DFT results

Formula  Symmetry  Case  Method  Remark  ³³S nuclear quadrupole coupling constant [MHz]  Voronoi spin population of the atom [electrons]
Si  -  S–Al defect pair (S_Si–Al_Si), charge 0, spin 1/2, about Cs symmetry, nucleus: S with 2 Si at 2.30 Å and 1 Al at 2.43 Å, part of the defect, 2.76 Å from the atom with the most spin  DD-PBE0 on HSE06 geometries  -  12.2  0.058
monoclinic HfO2  -  S dopant on an O site, charge +1, spin 1/2, on the O site with 3 Hf at a mean 2.08 Å, about C1 symmetry, nucleus: S with 2 O at 2.35 to 2.58 Å and 4 Hf at 2.43 to 2.89 Å, part of the defect and with the most spin  PBEsol on HSE06 geometries  this charge is never the stable one  -28.7  0.491
beta-Si3N4  -  S dopant on a N site, charge -2, spin 1/2, on the N site with 3 Si at a mean 1.74 Å, about C1 symmetry, nucleus: S with 2 Si at 2.21 to 2.22 Å, part of the defect, 2.21 Å from the atom with the most spin  r2SCAN on HSE06 geometries  this charge is never the stable one  13.0  0.136
InGaZnO4  P2/m  S on O's site, Ga and Zn ordered in rows, charge +1, spin 1/2, on the O site with 2 Ga and 2 Zn at a mean 2.03 Å, about Cs symmetry, nucleus: S with 2 Ga at 2.25 Å and 2 Zn at 2.27 to 2.46 Å, part of the defect and with the most spin  r2SCAN on HSE06 geometries  this charge is never the stable one  -19.7  0.480